formula, case, functional, remark, activation barrier for a jump into an adjacent vacant Ti site [eV]
Ge_Ti substitutional defect in amorphous TiB2, mean over sites, r2SCAN, not checked against measurements; a learned potential made the glass; some hops end in hardly any well; other atoms move most in some hops; sites were chosen for an easy hop of the host's atom, 0.78